DFT results

Task: estimate the ωB97X-D3(BJ) result for gaseous Ti(tBu)Cl3 (name: (tert-butyl)trichlorotitanium).
Answer: Ti-C distance (center to ligand) 2.022 Å, Ti-Cl distance (center to ligand) 2.189 Å, C-Ti-Cl angle 106 degrees and Cl-Ti-Cl angle 113 degrees

Q: What does BEEF-vdW on rescaled rev-vdW-DF2 geometries give for an interstitial O atom beneath the CoSi2(111) surface with Si termination (O coverage 4.0 atoms/nm² (2 per cell), most weakly bound atom at its most stable site 2.58–5.16 Å below the surface, the rest staying adsorbed) (remark: the same calculation in rev-vdW-DF2 missed its lab check on pure metals; the thin clean slab is slightly more stable with its upper planes slid; a whole plane shifted sideways, so it may depend on the slab's size)?
A: The energy relative to O on the surface is 1.51 eV.

Task: estimate the rev-vdW-DF2 result for the band of the rock of CH3 bonded to C (the 2nd highest in wavenumber of 4 such; 4 modes per cell) at the reacting site after the step O-H* + Mo(NtBu)2(NMe2)2 → O-Mo(NtBu)2(NMe2)* + HNMe2 on α-cristobalite SiO2(101) with 4.9 single silanols per nm² (1.6 nm² cell) (remark: not checked against measurements; the product may have lower forms).
Answer: infrared intensity (per cell, field normal to the surface) 18 km/mol

Q: What does LAK on r2SCAN geometries give for an O atom (bonded to 1 Ga and 3 Zn; 3.32 Å from the defect) at an O vacancy (charge +2; the missing O was bonded to 2 In and 2 Zn; nearest metals Zn at 1.7 Å, In at 2.6 Å, Ga at 3.0 Å, Zn at 3.1 Å and Zn at 3.2 Å) in a-In–Ga–Zn–O with cation ratio In:Ga:Zn = 1:1:2 (remark: such values missed their lab check; a learned potential made the glass; includes a lasting rearrangement of the glass)?
A: The quadrupole coupling C_Q of ¹⁷O is 2.92 MHz.

Q: What does r²SCAN give for P substituting for Ti at the (113) twin boundary in C54 TiSi2 (one solute atom per 0.72 nm², with a the shortest axis and c the longest) (remark: not checked against measurements; the fracture surfaces are metastable)?
A: The Rice-Wang change in the work of separation per solute atom (negative if embrittling) (solute at its most stable site on either fracture surface) is -2.14 eV, the change in the work of separation per area (solute at its most stable site on either fracture surface) is -0.48 J/m² and the free-surface segregation energy from a substitutional site in bulk TiSi2 (negative if bound) (solute at its most stable site on either fracture surface) is -4.60 eV.

Q: What does r2SCAN on HSE06 geometries give for a native Ga interstitial in beta-Ga2O3 (charge +2, spin 1/2, about Cs symmetry, nucleus: O with 4 Ga at 1.90 to 2.12 Å, 1.9 Å from the atom with the most spin, mean of 2 alike) (remark: this charge is never the stable one)?
A: The quadrupole coupling eQVzz/h of ¹⁷O is 1.80 MHz and the net spin on the atom (in its Voronoi cell) is 0.064 electrons.

Task: estimate the r²SCAN result for a Ga atom (neighbours O at 1.82, 1.84 and 1.86 Å; H at 1.67 Å; nearest metal Zn at 2.96 Å; 1.67 Å from the defect) at an O vacancy holding one H (charge -1; as H on metal; the missing O was bonded to 1 In, 1 Ga and 2 Zn; nearest metals Ga at 1.9 Å, Zn at 2.0 Å, Zn at 2.3 Å, In at 2.9 Å and Zn at 3.5 Å) in a-In–Ga–Zn–O with cation ratio In:Ga:Zn = 1:3:6 (remark: not checked against measurements; a learned potential made the glass; it may ionize in a larger cell; metals trap two of the electrons, and in HSE06 such forms are almost never as stable as charge +1; without the cell's charged background, about 0.2 eV higher per unit of positive charge; with the core hole its sign may differ).
Answer: initial-state Ga 1s binding-energy shift (relative to its element's mean in the defect-free film) 0.62 eV and initial-state Ga 1s binding-energy shift (relative to the same atom without the defect) 0.64 eV

Task: estimate the ωB97M-V//ωB97X-D3(BJ) result for the unimolecular gas-phase decomposition of SnH2(C2H4) to SnH2 + C2H4 (remark: not checked against measurements).
Answer: bond dissociation energy at 0 K 0.51 eV

Q: What does r2SCAN + defect scattering theory give for Ti on Rh's site in RhAl in Pm-3m (remark: not checked against measurements; it's magnetic in only some functionals)?
A: The residual resistivity in the dilute limit is 20.9 μΩ cm per at.%.

Task: estimate the RPBE//rev-vdW-DF2 result for CH2C* + O* → CHC* + OH* on Rh(211) (remark: not checked against measurements).
Answer: reaction energy (each species adsorbed separately) -0.59 eV

Task: estimate the ωB97M(2)//PBE0-D3(BJ) result for the gas-phase reaction Mo(NtBu)2Me2 → Mo(NtBu)2Me + Me.
Answer: bond dissociation enthalpy at 298 K 296.3 kJ/mol

Q: What does r²SCAN give for Cl substituting for Mo at the coincidence interface of tetragonal MoSi2(110) with Ti(0001) (solute coverage 1 atom per 0.71 nm², 4:9 coincidence cell, 0.1° rotation, Ti strained 2.8% and 2.5%) (remark: not checked against measurements; an idealized interface, with no sites tried inside the Ti; the conductor would break within itself first)?
A: The free-surface segregation energy from a substitutional site in bulk MoSi2 (negative if bound) (solute on the MoSi2 fracture surface) is -6.86 eV.

Task: estimate the rev-vdW-DF2 result for SiCl2N(CH3)2 adsorbate on PtSi(011) with Si termination, indexed with axes b < a < c.
Answer: shortest bond from adsorbate N to surface Si 1.94 Å, shortest bond from adsorbate Si to surface Si 2.33 Å, longest C-N bond length within the adsorbate 1.51 Å, N-Si bond length within the adsorbate 1.94 Å and longest Si-Cl bond length within the adsorbate 2.08 Å

Task: estimate the r2SCAN on r2SCAN+rVV10 geometries result for a surface Al atom (bonded to 6 Ni and 4 Al, and to C of the adsorbate; level with the adsorbate-free surface's top heavy atom; one of 2 alike) beside reacted CF2 (split into CF (on Al and Ni) and F (on Al)) on bare, unpassivated (110) NiAl (θ = 1.08 nm⁻²) (remark: other products may be lower).
Answer: Bader charge of Al (ground state) 1.72 e, Bader charge of Al (with the core hole, counting its charge) 0.31 e and range of the initial-state Al 2p3/2 shifts over the like atoms (highest less lowest) 0.06 eV

Q: What does r2SCAN+rVV10 give for polar orthorhombic (Pca21) ZrO2 with N on 3.12% of the anion sites and F on 3.12% of the anion sites (σ = 0, Zr32O60N2F2 supercell)?
A: The effective coordination number of F is 3.0 and the mean bond length of F is 2.259 Å.

Q: What does transition-state theory on r2SCAN+rVV10 give for the reaction MoOCl4 → MoOCl3* + Cl* on Ru(0001), with a quarter layer of O in hcp hollows (2×2) (1.01 nm² cell, gas at 10 Pa) (remark: this method missed its lab check on sticking probabilities; an upper limit; no saddle was found)?
A: The log10 of the net rate per site in s⁻¹, ignoring competing reactions (150 °C) is 4.2, the log10 of the net rate per site in s⁻¹, ignoring competing reactions (250 °C) is 4.2, the log10 of the net rate per site in s⁻¹, ignoring competing reactions (350 °C) is 4.1 and the log10 of the net rate per site in s⁻¹, ignoring competing reactions (450 °C) is 4.1.

Task: estimate the r²SCAN result for an O vacancy near the interface of amorphous HfO2 on amorphous InGaZnO4 (5.6 Å into the amorphous HfO2 from interface 2, at a site bonded to 3 Hf, Fermi level at the VBM of amorphous InGaZnO4, against O2 molecules) (remark: one site in one model; the defect moves or rebonds away from this site; a lower structure may be missing; not checked against measurements).
Answer: formation energy (charge +2) -1.27 eV

Q: What does transition-state theory with Eckart tunneling on ωB97M-V//ωB97X-D3(BJ) give for the silylation channel of the gas-phase MoOCl3 + SiHCl3 reaction leading to MoO(SiCl3)Cl2 + HCl (remark: not checked against measurements)?
A: The log10 of the reaction probability per collision (100 °C, high-pressure limit) is -23.6, the log10 of the reaction probability per collision (200 °C, high-pressure limit) is -19.8, the log10 of the reaction probability per collision (300 °C, high-pressure limit) is -17.4 and the log10 of the reaction probability per collision (400 °C, high-pressure limit) is -15.6.

Q: What does r2SCAN+rVV10 give for the reaction C2H2(g) → C2H2* (addition to dangling bonds; one C atom bonds to the bare site) at a bare C atom on otherwise H-covered 4H-SiC(000-1) (a neighbouring C bears H, 0.98 nm² cell) (remark: not checked against measurements)?
A: The adsorption energy before reaction (negative if bound) is -0.22 eV and the reaction energy (from the separated reactants to the product) is -1.38 eV.

Q: What does r²SCAN give for an O atom (bonded to 1 In and 3 Zn; 2.94 Å from the defect) (the higher in shift of 2 such) at an O vacancy (charge 0; the missing O was bonded to 1 In and 4 Zn; nearest metals Zn at 1.7 Å, Zn at 1.7 Å, In at 2.3 Å, Zn at 2.3 Å and Zn at 2.4 Å) in amorphous In-Zn oxide (In:Zn = 1:5) (remark: not checked against measurements; a learned potential made the glass; it may ionize in a larger cell; with the core hole its sign may differ)?
A: The initial-state O 1s binding-energy shift (relative to its element's mean in the defect-free film) is 0.24 eV and the initial-state O 1s binding-energy shift (relative to the same atom without the defect) is 0.04 eV.

Q: What does r²SCAN give for an interstitial Ta atom in CuAu-ordered Ga0.5Al0.5As in P-4m2 (alloy with ordered site occupancies)?
A: The Bader charge of the Ta atom (defect charge +2) is 0.92 e, the Bader charge of the Ta atom (defect charge +1) is 0.82 e, the Bader charge of the Ta atom (defect charge 0) is 0.73 e and the Bader charge of the Ta atom (defect charge -1) is 0.43 e.

Task: estimate the LAK + Boltzmann transport with a constant mean free path result for YCo2B2 in I4/mmm (r2SCAN structure) (remark: the same calculation in r2SCAN missed its lab check).
Answer: ordinary weak-field Hall coefficient at 295 K (negative if electron-like) (field along a) 1.84 ×10⁻¹⁰ m³/C, ordinary weak-field Hall coefficient at 295 K (negative if electron-like) (field along c) 2.17 ×10⁻¹⁰ m³/C and ordinary weak-field Hall coefficient at 295 K (negative if electron-like) (averaged over directions) 1.95 ×10⁻¹⁰ m³/C

Q: What does r²SCAN give for Si3N4 in P63/m (β-Si3N4-type structure, in compression along [2-1-10], other stresses relaxed)?
A: The volume change (at 0.8% compressive strain) is -0.4 %, the volume change (at 2% compressive strain) is -0.9 %, the volume change (at 4% compressive strain) is -1.9 %, the volume change (at 6% compressive strain) is -2.8 %, the volume change (at 8% compressive strain) is -3.8 % and the volume change (at 10% compressive strain) is -4.8 %.

Task: estimate the DFT-LDA result for O-deficient t-ZrO2 (P42/nmc) with 3.12% of O sites vacant and uncompensated (clamping: polar-phase (001) plane at -2% biaxial strain, orientation: lowest in energy for this phase, cell: Zr32O62) (remark: not checked against measurements).
Answer: mean optical permittivity 6.28

Q: What does HSE give for monoclinic (P21/c) Hf0.5Zr0.5O2 with Ca on 3.12% of the cation sites and compensating vacancies on 1.56% of the O sites (stress-free, one quasi-random Zr16Hf15CaO63 cell) (remark: not checked against measurements)?
A: The calculated band gap (counting any defect levels) is 5.4 eV.

Task: estimate the PBEsol on HSE06 geometries result for a F-for-O substitution next to an In vacancy in bixbyite In2O3 in Ia-3 (charge -1, spin 1/2, on the In site with 6 O at a mean 2.19 Å, about C1 symmetry, nucleus: In with 6 O at 2.05 to 2.28 Å, 2.28 Å from the atom with the most spin) (remark: this charge is never the stable one; the sign means little, as η is near 1).
Answer: quadrupole coupling eQVzz/h of ¹¹⁵In -175 MHz

Task: estimate the ωB97X-D3(BJ) result for the reactant complex of the gas-phase oxidative addition Ir(acac)(CO) + NH3 → IrH(acac)(NH2)(CO) (singlet; acac: acetylacetonate).
Answer: N-H distance (bond that the reaction breaks) 1.02 Å, N-H Mayer bond order (bond that the reaction breaks) 0.96, Ir-N distance (bond that the reaction forms) 2.08 Å, Ir-N Mayer bond order (bond that the reaction forms) 0.63, Ir-H distance (bond that the reaction forms) 2.55 Å and Ir-H Mayer bond order (bond that the reaction forms) 0.00

Q: What does r²SCAN give for AlHfNi in P-62m (geometry optimized at the r²SCAN level)?
A: The product ρλ of resistivity and mean free path (constant mean free path, along a) is 104 ×10⁻¹⁶ Ω m², the product ρλ of resistivity and mean free path (constant mean free path, along c) is 8.83 ×10⁻¹⁶ Ω m² and the product ρλ of resistivity and mean free path (constant mean free path, from the conductivity's mean over directions) is 22.7 ×10⁻¹⁶ Ω m².

Q: What does HISS give for In vacancy with added H near the amorphous HfO2/amorphous In3GaZn2O8 interface (at a depth of 3.2 Å in amorphous In3GaZn2O8 from interface 1) (remark: one site in one model; includes a wider rearrangement of the stack; not checked against measurements)?
A: The passivation reaction energy (negative if exothermic) exchanging atoms with H2 molecules (Fermi level at mid-gap of amorphous In3GaZn2O8) is -2.45 eV.

Q: What does r2SCAN+rVV10 give for a ferroelectric Pca2_1 Hf0.5Zr0.5O2(001) film sandwiched between W(110) electrodes under short-circuit conditions (abrupt-interface single-domain slab with 8 cation planes, ordered cation arrangement, film lattice imposed in plane on bcc W, zero of polarization at cubic fluorite, 1/2 N inserted at the top interface per topmost cation, P toward the top electrode) (remark: not checked against measurements)?
A: The out-of-plane electric field in the film (negative if it opposes the polarization) is 1.3 MV/cm.

Task: estimate the rev-vdW-DF2 on r2SCAN+rVV10 geometries result for the reaction Si-CH3 + CH3OH → Si-OCH3 + CH4 of one molecule with one Si-CH3 bond in amorphous SiCN:H with a hydrogen content of 39 at.% (simulation cell Si36N22C28H54) (at one 1.86 Å Si–C bond selected for a low-energy product, attacked Si coordinated by 1 H, 2 N and 1 C, leaving C by 3 H and 1 Si at 105°, 107° and 120° to that bond) (remark: the same calculation in r2SCAN+rVV10 missed its lab check on reaction energies; the glass is a bond-switching model).
Answer: reaction energy (from the free gas and the empty glass, with the by-product removed to the gas, negative if favourable) -1.46 eV

Task: estimate the r²SCAN result for Ni at the coincidence interface of Mo(001) with TiN(001) (one solute atom per 0.79 nm², matched at 8:9 surface cells, rotated by 45°, TiN strained by -0.7% and -0.7%) (remark: this method missed its lab check; an idealized interface, with no sites tried inside the TiN).
Answer: Rice-Wang change in the work of separation per solute atom (negative if embrittling) (solute on the Mo fracture surface) 1.23 eV and change in the work of separation per area (solute on the Mo fracture surface) 0.25 J/m²